We ran PET-OMAD-S+D3(BJ) (machine-learned potential) on Ga8Se7S in Pm and found that its V/N is 23 A^3/atom.

When FeNi7 in Fm-3m, no. 225 is calculated with WC, the net magnetic moment μ is 0.9 Bohr magnetons per atom.

When InGaAs2 in P3m1, no. 156 (with the lattice vectors of InGaSb2) is calculated with GGA-PBE, the bulk elastic modulus is 14 GPa.

We ran SevenNet-l3i5 (machine-learned potential) on HfZr2TiO8 in I-4, no. 82 (+1.5% isotropic strain within the (110) plane) and found that its V/N is 11 A^3/atom.

When rock-salt cadmium selenide (uniaxial strain ∥ [111]: +2.4%) is calculated with PET-OMat-S (machine-learned potential) (remark: without LO-TO splitting), the ω_max(Γ) is 78 cm-1. Experiment gives unstrained CdSe (P63mc) a zone-centre TO phonon of 20.6 meV (300 K).

When Ga in Cmce is calculated with MACE-MPA-0 (machine-learned potential), the wavenumber of the lowest-lying optical phonon at the Brillouin zone centre (negative if imaginary) is 61.50 cm-1.

We ran DFT-LDA on Ba7CaPb8O24 in Pm-3m (remark: doubtful: it includes the strain energy of another functional's geometry) and found that its E_f is -2.1 eV/atom.

We ran PET-MAD-S 1.6 (machine-learned potential) on Sr2AuC in Cmcm (remark: doubtful: it relaxed to a cell whose proportions differ from the given one's by over 8%; without LO-TO splitting) and found that its ω_max(Γ) is 347 cm-1.

When a sheet of WS2 is calculated with PW91, the electron affinity (EA) is 4.0 eV.

When Y2GeSiO7 in Cm is calculated with GGA-PBEsol, the shortest center-to-vertex distance in the Y coordination polyhedron is 2.205 angstrom and the first-shell Y bond distance (max.) is 2.318 angstrom.

When Sn3Ge2C in P3m1, no. 156 (-3.6% isotropic strain within the (0001) plane) is calculated with rev-vdW-DF2, the theoretical E_g is 0.0 eV.

When a sheet of CdI2 (+1% biaxial strain in its plane) is calculated with GGA-PBE, the electron affinity (EA) is 4.0 eV.